First-principles data

r²SCAN0 run on LiScSTe (Pmm2), -1% biaxial strain in the (001) plane (remark: doubtful: the step to a band edge, which was taken from another method's bands, may not hold here) finished: calculated direct gap E_g,dir = 1.740 eV
DFT-PBEsol run on ZrTi2TaSi4 (Pmmm), at 16 GPa finished: DOS near E_F (about ±0.2 eV) = 0.476 states/eV per atom